At the DFT (PBE) level, tetragonal Co4 Mo1 Ni3 in P-4m2 shows a density of electronic states g(E) within roughly 0.2 eV on either side of the Fermi level of 1.090 states/eV per atom, a spin polarization P close to the Fermi level of -68.34 % and a maximum spin magnetic moment on a single atom of 1.876 μB. At the DFT (PBE) level, cubic Ba2 Mo1 Ni1 S6 in Fm-3m shows a density of electronic states g(E) within roughly 0.2 eV on either side of the Fermi level of 0.646 states/eV per atom. According to DFT (LDA), NiFe in P-6m2 (-2.4% uniaxial strain along [1-100], other dimensions held) has a density of electronic states g(E) within roughly 0.2 eV on either side of the Fermi level of 1.098 states/eV per atom, a mean magnitude of the group velocity on the Fermi surface of 2.995 10⁵ m/s, a spin polarization P close to the Fermi level of -24.52 % and a maximum spin magnetic moment on a single atom of 2.150 μB. In the lab, unstrained Fe0.5Ni0.5 (alloy, Fm-3m) shows an ordered moment of 2.6 μB (for Fe, neutron diffraction and magnetometry). According to vdW-DF2, rhombohedral Co2 Fe1 in R3m (-1.5% biaxial strain in the (10-10) plane) has a density of electronic states g(E) within roughly 0.2 eV on either side of the Fermi level of 0.948 states/eV per atom, a spin polarization P close to the Fermi level of -37.05 % and a maximum spin magnetic moment on a single atom of 2.657 μB. According to DFT (PBE), TlSe-type InTlTe2 (remark: doubtful) has a density of electronic states g(E) within roughly 0.2 eV on either side of the Fermi level of 0.325 states/eV per atom. At the LDA (VWN) level, rhombohedral Hg1 In1 in R-3m (+2.4% biaxial strain in the (0001) plane, other dimensions held) shows a density of electronic states g(E) within roughly 0.2 eV on either side of the Fermi level of 0.456 states/eV per atom and a mean magnitude of the group velocity on the Fermi surface of 11.72 10⁵ m/s. According to DFT (PBEsol), tetragonal B2 Co1 V1 in I-4m2 has a density of electronic states g(E) within roughly 0.2 eV on either side of the Fermi level of 0.498 states/eV per atom. At the DFT (r2SCAN) level, Sr2TiNbO6 in P4/mmm (+3% shear strain between [110] and [001]) shows a density of electronic states g(E) within roughly 0.2 eV on either side of the Fermi level of 0.197 states/eV per atom, an E(ε) − E(0) of 3.281 meV atom⁻¹ and a τ_shear of 2.786 GPa. At the r2SCAN+D3(BJ) level, monoclinic S1 Se3 Sn1 Zr1 in Pm (on the lattice of SnPtSSe3) shows a density of electronic states g(E) within roughly 0.2 eV on either side of the Fermi level of 0.110 states/eV per atom. According to DFT (LDA), trigonal S2 Se2 Ta1 V1 in P3m1 has a density of electronic states g(E) within roughly 0.2 eV on either side of the Fermi level of 0.747 states/eV per atom, a spin polarization P close to the Fermi level of -17.41 % and a maximum spin magnetic moment on a single atom of 0.656 μB. At the DFT (PBEsol) level, HfZrCN in P4/mmm shows a density of electronic states g(E) within roughly 0.2 eV on either side of the Fermi level of 0.235 states/eV per atom and a mean magnitude of the group velocity on the Fermi surface of 8.510 10⁵ m/s. At the DFT (LDA) level, a sheet of Sn1 Te4 Zr1 (+0.8% biaxial strain in its plane) (remark: doubtful) shows a density of electronic states g(E) within roughly 0.2 eV on either side of the Fermi level of 0.343 states/eV per atom. According to DFT (PBEsol), hcp zirconium (+3% biaxial strain in the (10-10) plane) has a density of electronic states g(E) within roughly 0.2 eV on either side of the Fermi level of 1.155 states/eV per atom and a mean biaxial stress (tension positive) of 4.687 GPa. At the DFT (PBEsol) level, Zr2VNb2N5 in R3m (remark: doubtful) shows a density of electronic states g(E) within roughly 0.2 eV on either side of the Fermi level of 0.529 states/eV per atom. According to MS2, tetragonal Ge2 Ni1 Ru1 in P4/mmm has a density of electronic states g(E) within roughly 0.2 eV on either side of the Fermi level of 0.502 states/eV per atom. At the DFT (PBE) level, a sheet of S1 Se1 Sn1 (on the lattice of WSSe) shows a density of electronic states g(E) within roughly 0.2 eV on either side of the Fermi level of 0.577 states/eV per atom.